Q: What does PBEsol give for TiHfSn2O6 (I4mm, tetragonal) (external pressure of 4 GPa)?
A: The ΔV/V0 is -3.153 %.

Q: What does PBE+D3(BJ) give for TaWAs2Cl2 (P-6m2) (at 6 GPa)?
A: The ΔV/V0 is -7.713 %.

Q: What does PBEsol give for V2InAgO6 (P4/mmm, tetragonal) (external pressure of 16 GPa)?
A: The ΔV/V0 is -6.448 %.

Task: estimate the r²SCAN result for ordered W0.375Mo0.625N (P-6m2, hexagonal) (external pressure of 20 GPa).
Answer: ΔV/V0 -4.638 %